Calculated properties

O diffusion from a deeper to a shallower site at Co/Si-terminated CoSi2(110), the most weakly bound atom of an adsorbed layer of 9.9 O atoms/nm² (8 per cell), with the others left on the surface, from its most stable site up to 2.15 Å deep to that on the surface | rev-vdW-DF2 (remark: not checked against measurements; metastable, as a structure with a displaced host atom lies lower; a lower minimum on the inner side makes the barrier from there higher; the saddle leads to a state with a displaced host atom; not the effective barrier, as the route passes a lower minimum that would trap the atom) | saddle-point energy relative to the initial site, ZPE not included: 0.91 eV
SiH3CH3* → SiH2CH3* + H* on Ni/Si-terminated NiSi(111) with 1.9 Me-amd per nm², 1.54 nm² cell, Me-amd: N,N'-dimethylacetamidinate | harmonic transition-state theory on rev-vdW-DF2 (remark: this method missed its lab check on clean surfaces' barriers; the search may have missed a lower arrangement of the layer) | log10 of the rate constant of the forward reaction in s⁻¹ at 200 °C: 7.5 | log10 of the rate constant of the forward reaction in s⁻¹ at 300 °C: 8.2 | log10 of the rate constant of the forward reaction in s⁻¹ at 400 °C: 8.7 | base-10 logarithm of the reaction probability per incident gas molecule at 300 °C, if not blocked by the layer: -3.8
O diffusion along the bcc Ta Σ3[1-10](111) STGB | r²SCAN (remark: this method missed its lab check) | diffusion activation energy along [1-10], including any defect formation: 1.96 eV | diffusion activation energy along [11-2], including any defect formation: 1.96 eV | minimum activation energy over directions, referenced to bulk diffusion: 0.89 eV | Q_gb − Q_v + E_seg (minimum over directions, E_seg < 0 for segregation): 0.30 eV
Ru(0001)-(2×2) with 0.25 ML of O in hcp sites, Cl atom (bonded to W; one of 2 alike) of intact adsorbed WCl5, coverage 0.99 per nm² | RPBE ΔSCF on r2SCAN+rVV10 geometries (remark: not checked against measurements) | Cl 2p3/2 BE shift (after adding the work function of the surface without adsorbates, reference: Cl attached to H in HCl vapor): -4.79 eV
polar dissociation of an isolated TaCl2Br3 molecule to TaClBr3⁺ and Cl⁻ by electron impact | CCSD(T)//ωB97X-D3(BJ) (remark: not checked against measurements) | thermodynamic threshold (T = 0 K): 6.92 eV
rearranged form of bare β-Si3N4(0001), one impact of a neutral 25 eV H atom, incident along the normal, on a line that passes 1.78 Å from N 0.8 Å below the top and 0.46 Å from Si 1.9 Å below the top, slab at 0 K, depths below the host's highest atom, negative above it | r2SCAN molecular dynamics (remark: one trajectory, not a mean) | projectile–nearest-atom separation at 0.1 fs: 2.86 Å | projectile–nearest-atom separation at 1 fs: 2.40 Å | projectile–nearest-atom separation at 1.9 fs: 2.03 Å | projectile–nearest-atom separation at 2.9 fs: 1.50 Å | projectile–nearest-atom separation at 3.8 fs: 0.94 Å | projectile–nearest-atom separation at 4.4 fs: 0.79 Å
a-Al2O3 on a-SiO2, O atom (bonded to 3 Al at 1.78 to 1.88 Å; 2.6 Å from the defect's centre; 5.4 Å into the amorphous Al2O3 from the interface) at an O vacancy (charge -2; 5.2 Å into the amorphous Al2O3 from the interface) in a stack | HSE06 ΔSCF (remark: atoms' shifts narrowly missed their lab check; one small model of the interface) | E_B(O 1s, with defect) − E_B(O 1s, same atom without defect): -0.96 eV
interstitial H near the interface of GeO2 on Ge(001), 7.7 Å into the Ge from interface 2, bonded to 2 Ge at charge +1, bonded to 1 Ge at charge -1, Fermi level at the VBM of Ge, against H2 molecules | HISS (remark: one site in one model; not checked against measurements) | defect formation energy in charge state +1: 1.12 eV | defect formation energy in charge state 0: 1.77 eV